the (110) surface of polar orthorhombic (Pca21) HfO2, polar axis c, bare, lowest termination found
functional: r²SCAN+rVV10
remark: not checked against measurements
surface energy: 2.08 J/m²